Simulation summary

NaBeAs (P6$_{3}$/mmc, No. 194) | r2SCAN with the gap of HSE06, with independent particles | n$_{max}$ at 1550 nm: 2.81
Zn$_{3}$BeS$_{4}$ (R3m, No. 160) | r2SCAN with the gap of HSE06, with independent particles | n$_{max}$ at 1550 nm: 2.29
Cd$_{2}$Si$_{2}$AsP$_{3}$ (C2, No. 5) | r2SCAN+rVV10 with the gap of HSE06, with independent particles | n$_{max}$ at 1550 nm: 3.14
CdZnTe$_{2}$ (I-42d, No. 122) | r2SCAN with the gap of HSE06, with independent particles | n$_{max}$ at 1550 nm: 2.75
CuBSeS (Cc) | r2SCAN with the gap of HSE06, with independent particles | n$_{max}$ at 1550 nm: 2.84
Hg$_{2}$Cd$_{2}$ZnTe$_{5}$ (C2, No. 5) | r2SCAN with the gap of HSE06, with independent particles | n$_{max}$ at 1550 nm: 3.13
ScInTe$_{3}$ (Cmc2$_{1}$, No. 36) | r2SCAN+rVV10 with the gap of HSE06, with independent particles | n$_{max}$ at 1550 nm: 3.33
La$_{3}$InTe$_{6}$ (Pnnm, No. 58), gap: HSE06, wavelength: 1550, height: 310 | r2SCAN with the gap of HSE06, with independent particles | n$_{max}$ at 1550 nm: 3.57